DFT results

## barium vanadium tin fluoride BaVSn2F8 (No. 2), (010) slab, 16.5-Å-thick slab
r2SCAN+D3(BJ)-ATM results
γ_surf: 0.22 J m-2